First-principles data

r²SCAN run on MgGaCrO4 in Imma, (110) surface finished: surface energy per unit area = 1.46 J/m2
r²SCAN run on (021)-oriented Ir₂Ru₃V surface in Cmcm finished: surface energy per unit area = 3.12 J/m2
r²SCAN run on (001)-oriented calcium ferrite-type TiScNaO₄ surface finished: surface energy per unit area = 0.65 J/m2
r²SCAN+D4 run on (0001)-oriented Sb₉Te surface in P3̄m1 finished: surface energy per unit area = 0.18 J/m2
r²SCAN run on Sr3Nb2O7 in I4/mmm, (103) surface finished: surface energy per unit area = 1.11 J/m2
r²SCAN run on (011̄3)-oriented HgSi₂O₄ surface in P3m1 (remark: perhaps lowered by a distortion) finished: surface energy per unit area = 0.68 J/m2
r²SCAN run on (022̄1)-oriented ordered W₀.₅Mo₀.₅O₃ surface in R3m finished: surface energy per unit area = 0.74 J/m2
r²SCAN run on ScNiAl in P-62m, (11-21) surface, no spin finished: surface energy per unit area = 1.61 J/m2
r²SCAN run on (101̄)-oriented Ca₂HgO₄ surface in C2/m finished: surface energy per unit area = 0.62 J/m2
r²SCAN run on (001)-oriented Ti₈O₁₅ surface in C2/m finished: surface energy per unit area = 0.64 J/m2
r²SCAN run on (110)-oriented W₅Nb₈Sn₄O₃₉ surface in P4 (remark: may be polar) finished: surface energy per unit area = 1.03 J/m2
r²SCAN+rVV10 run on (001)-oriented Cu₇Fr surface in C2/m finished: surface energy per unit area = 0.09 J/m2
r²SCAN+rVV10 run on HoErWB6 in P6mm, (0001) surface finished: surface energy per unit area = 3.21 J/m2
r²SCAN run on (0001)-oriented Nb₃K₂Se₆ surface in P6₃/mcm finished: surface energy per unit area = 0.35 J/m2
r²SCAN+rVV10 run on (111)-oriented MgAg₂Cl₄ surface in Fd3̄m finished: surface energy per unit area = 0.33 J/m2
r²SCAN run on (100)-oriented Fe₄TiSc surface in F4̄3m finished: surface energy per unit area = 2.42 J/m2
r²SCAN run on (012)-oriented GaFe₂ surface in Pnma finished: surface energy per unit area = 1.89 J/m2
r²SCAN run on (112̄4)-oriented Al₃Sr surface in P6₃/mmc finished: surface energy per unit area = 0.78 J/m2
r²SCAN run on (102)-oriented chalcopyrite In₀.₅Ga₀.₅Sb surface finished: surface energy per unit area = 0.49 J/m2
r²SCAN run on BaPdSe2 in Cmcm, (010) surface finished: surface energy per unit area = 0.42 J/m2
r²SCAN run on Sc6Nb2C7 in C2, (11-2) surface finished: surface energy per unit area = 1.81 J/m2
r²SCAN run on (21̄1)-oriented Zn₂MgRb₂Si₂H₁₀ surface in P1̄ finished: surface energy per unit area = 0.13 J/m2
r²SCAN+rVV10 run on (101̄2)-oriented HfCu₂I₆ surface in P3̄ finished: surface energy per unit area = 0.13 J/m2
r²SCAN+D4 run on LiSiO(OH)3 in Pc, (110) surface finished: surface energy per unit area = 0.54 J/m2
r²SCAN run on (112̄1)-oriented WZrGe₄ surface in P6₄22 finished: surface energy per unit area = 1.31 J/m2
r²SCAN run on (011̄)-oriented MoTa₆PtLa₈O₃₂ surface in P1 (remark: may be polar) finished: surface energy per unit area = 1.22 J/m2
r²SCAN run on Ca2MgMoO6 in R3, (11-20) surface finished: surface energy per unit area = 1.23 J/m2
r²SCAN run on (100)-oriented Sc₂Mg₃GeS₄ surface in Cm finished: surface energy per unit area = 0.64 J/m2
r²SCAN run on (112̄3)-oriented Al₂LiSbO₆ surface in R3 finished: surface energy per unit area = 1.48 J/m2
r²SCAN run on LaNiGe2 in Cmcm, (001) surface, no spin finished: surface energy per unit area = 1.12 J/m2
r²SCAN+rVV10 run on (012)-oriented GaYCaGeO₆ surface in Pc finished: surface energy per unit area = 1.63 J/m2
r²SCAN run on (130)-oriented ZrSc₂O surface in Cmmm finished: surface energy per unit area = 1.54 J/m2